{"formula": "Ge3Sn3N8", "sg": "R-3m", "case": "+2% biaxial strain in (11-20), no Poisson relaxation", "xc": "PBEsol", "energy relative to the unstrained cell [meV/atom]": 13.07, "mean in-plane stress, positive in tension [GPa]": 8.967}
{"formula": "Au3Cu3Sn2", "sg": "Amm2", "xc": "PBEsol", "longest distance from Sn to its first shell of neighbours [Å]": 3.159}
{"formula": "LuBiAl2O6", "sg": "P4/mmm", "xc": "r²SCAN", "formation energy [eV/atom]": -2.85}
{"formula": "BaTiS3", "sg": "P3m1", "xc": "optB88-vdW", "formation energy [eV/atom]": -1.60}
{"formula": "GeSi3O8", "sg": "C2", "case": "-0.5% isotropic strain within the (001) plane", "xc": "rigid-ion Morse (force field)", "energy relative to the unstrained cell [meV/atom]": 0.096, "mean in-plane stress, positive in tension [GPa]": -0.236}
{"formula": "Cu2Cr3NbO8", "sg": "P63mc", "xc": "r²SCAN", "largest spin moment on one atom [μB]": 2.920}
{"formula": "GeTiO4", "sg": "F-43m", "xc": "revPBE", "formation energy [eV/atom]": -2.13}
{"formula": "CsPbI3", "sg": "I4/mcm", "case": "+3.6% strain applied along the [100] axis", "xc": "PBEsol", "hole mass (harmonic mean over directions) [m_e]": 0.187, "energy relative to the unstrained cell [meV/atom]": 1.823, "uniaxial stress, positive in tension [GPa]": 0.363}